Calculated properties

| compound | case | theory | local magnetic moment in the atomic spheres of the N at 68.63 fs [μ_B] | local magnetic moment in the atomic spheres of the N at 87.64 fs [μ_B] |
|---|---|---|---|---|
| bare GaN(10-10) | recoil ejection of N from the surface, kick along the outward normal to the N atom, which has 3 N-Ga bonds to the surface and is outermost, 0.99 nm² cell at 0 K, one trajectory after a recoil of 8.135 eV | r²SCAN molecular dynamics | 1.84 | 1.89 |